Pd2Al [Pnma, orthorhombic], substitutional Sb impurity at the Pd site (Sb_Pd) (site 2 of 2), 1 in 16 by r2SCAN → density of states within about 0.4 eV of the Fermi level 0.256 states/eV per atom
Sc4HfAl2 [R-3m], (0001) surface, 14.5 Å film by HSE06 → work function 3.0 eV
Pd3AuCu (001) [C2/c, monoclinic], 6.7 Å film by EAM (force field) → surface energy 1.4 J/m²
MoMnGaC [P63mc, hexagonal] by HISS → largest spin moment on one atom 3.405 μB
Pb2Cd6Se5Te3 [P1, triclinic], neutral Te-site vacancy (V_Te) (site 3 of 3), 32-atom cell by PBEsol → computed widest gap near the Fermi level 1.008 eV, computed gap between filled and empty levels 1.008 eV
Pb2SnSTe2 [P3m1], (11-20) surface, 6.6 Å film by r2SCAN+rVV10+SOC → ionization energy 4.6 eV
Al3InN4 [Pm-3m, cubic] by rSCAN → computed band gap 2.7 eV
BaAgZn2 [R-3m], neutral B interstitial, 32-atom cell, from the pure elements by LDA (remark: doubtful: it includes the strain energy of another functional's geometry) → formation energy 1.9 eV
GaAl3As3Sb (11-20) [P3m1, trigonal], 6.1 Å film by HSE06 → surface energy 0.6 J/m²
TaW3Se5Te3 [P3m1], neutral Te vacancy (site 1 of 3), 48-atom cell, from the pure elements by MACE-MPA-0 (machine-learned potential) (remark: doubtful: it includes the strain energy of another functional's geometry) → formation energy 1.6 eV
Ti5Si4 [P41212, tetragonal], substitutional Al impurity at the Si site (Al_Si) (site 2 of 2), 1 in 16 by r2SCAN → substitution energy 1.3 eV
Y3C [Immm] by HSE06 → elastic Debye temperature 330.8 K
K2IrF6 [P-3m1], Sr substituting for K, 1 in 6 by HSE06 → computed widest gap near the Fermi level 3.112 eV, computed gap between filled and empty levels 0.000 eV, net spin moment of the cell 2 μB, largest spin moment on one atom 0.522 μB
Sc6Te2Se (010) [C2/m, monoclinic], 5.7 Å film by vdW-DF-cx → work function 2.8 eV
PbSn2Se2Te [P3m1, trigonal] by r2SCAN+rVV10 → hole mass (harmonic mean over directions) 0.148 m_e
CsGeBiBr6 [P312], Te substituting for Br, 1 in 18 by LDA → net spin moment of the cell 1 μB, largest spin moment on one atom 0.711 μB